## Sr₄O₂TeSe (Amm2)
SevenNet-l3i5 (machine-learned potential) results
remark: doubtful: the cell and its end members may not have kept one structure
mixing enthalpy with respect to Cmcm Sr₂OTe and Cmcm Sr₂OSe: 4.828 meV/atom